Task: estimate the r2SCAN molecular dynamics result for the recoil ejection of SiF3 from the surface of Si(111):H (1 H per top Si) + 3.5 HF/nm² (SiF3 recoiling as a unit along the outward normal, bound to the surface by 1 Si–Si bond, its Si initially 0.93 Å below the uppermost atom, 1.15 nm² supercell at 0 K) (remark: this method missed its lab check on differences between elements' cohesive energies; the threshold for a recoil of one of its atoms alone could be quite different).
Answer: threshold recoil energy Eth 4.48 eV and ratio of threshold recoil energy to frozen-atom removal energy 1.41

Task: estimate the DD-RSH-CAM result for a Zn atom occupying a Cd lattice site (Zn_{Cd}) in wurtzite cadmium monosulfide (P63mc, No. 186) (remark: a charge may not be stable).
Answer: E(2+/0) - E_VBM 0.16 eV and E_CBM - E(2+/0) 2.65 eV